DFT results

The (101) surface plane of Gd$_{8}$Al$_{7}$SbO$_{24}$ (space group P-1, #2) was studied in r2SCAN (remark: may be polar), where its surface energy equals 1.16 J/m2.
Sc$_{16}$H (space group P-3m1, #164) (without spin polarization) was studied in r2SCAN, where its volume equals 23.4 Å³/atom.
Within HSE06 with spin-orbit coupling, MgSnBi₂ (space group I4̄2d) is found to have a theoretical band gap of 0.00 eV.
Within r2SCAN, Sr4Sn3O10 (space group I4/mmm) (remark: no self-trapped carrier was found) is found to have an electron self-trapping energy of 0.00 eV.
Within PBEsol, Cr$_{47}$C$_{48}$S (space group P-62m, #189) is found to have a volume of 8.1 Å³/atom.
Within r2SCAN, MnCo2Ga4 (space group P4/mmm) is found to have a theoretical band gap of 0.00 eV.
Within r2SCAN+U ΔSCF, scaled to measurement, Sr2PO3N (space group Pnma) is found to have an estimated energy of Ce³⁺'s lowest 4f-5d absorption of 3.60 eV.
CdSn$_{2}$As$_{2}$ (space group R-3m, #166) was studied in r2SCAN+rVV10, for its lowest face, where its surface energy equals 0.51 J/m² and its work function equals 4.48 eV.
Within r2SCAN+rVV10, Pb$_{5}$Bi$_{2}$S$_{8}$ (space group P-3m1, #164) is found to have a volume of 26.1 Å³/atom.
Within r2SCAN, RhPd$_{15}$B$_{8}$ (space group Cm, #8) is found to have a net moment of 0.00 μB/atom.
Within r2SCANh, HfTi$_{2}$N$_{4}$ (space group Cmcm, #63) is found to have a volume of 10.2 Å³/atom.
Ba$_{3}$Ge$_{2}$B$_{6}$O$_{16}$ (space group P-1, #2) was studied in DD-r2SCANH with spin-orbit coupling, where its theoretical band gap equals 8.24 eV.